Within WC, trigonal germanium disulphide [P3$_1$21] is found to have a hole mass (harmonic mean over directions) of 0.880 m_e, an elastic constant C11 of 33.19 GPa, an elastic constant C12 of 28.11 GPa, an elastic constant C13 of 7.97 GPa and an elastic constant C33 of 98.18 GPa.
orthorhombic strontium orthogermanate [Fddd] (+1.6% uniaxial strain along [100], other dimensions held) was studied in r2SCAN (remark: doubtful), where its hole mass (harmonic mean over directions) equals 1.953 m_e.
Within AK13, monoclinic ZnHgCd$_2$Te$_4$ [Cm] is found to have a hole mass (harmonic mean over directions) of 0.287 m_e.
Within r²SCAN+D3(BJ), monoclinic SbAlCl$_6$ [C2/m] is found to have a hole mass (harmonic mean over directions) of 1.988 m_e.
Within mTASK, tetragonal Mg$_4$RbSb$_3$ [P4/mmm] is found to have a hole mass (harmonic mean over directions) of 0.588 m_e.
Within r2SCAN, rhombohedral Ga$_2$B$_2$N$_3$P [R3m] is found to have a hole mass (harmonic mean over directions) of 0.378 m_e.
Within TASK, cubic PbRhTiLi [F$\bar{4}$3m] is found to have a hole mass (harmonic mean over directions) of 0.684 m_e.
Within r²SCAN+D4, CClN [R3m] is found to have a hole mass (harmonic mean over directions) of 1.781 m_e.
rhombohedral CuCs$_5$As$_2$ [R$\bar{3}$m] was studied in LDA, where its hole mass (harmonic mean over directions) equals 0.740 m_e.
Within r2SCAN, rhombohedral Mg$_3$Pb$_2$S$_4$Se [R3m] is found to have a hole mass (harmonic mean over directions) of 2.278 m_e.
A 2D sheet of Al$_2$SeS was studied in PBEsol, where its hole mass (harmonic mean over directions) equals 2.458 m_e.
tetragonal Zn$_2$Ag$_3$F$_7$ [I4/mmm] (at 4 GPa) was studied in PBEsol, where its hole mass (harmonic mean over directions) equals 3.334 m_e.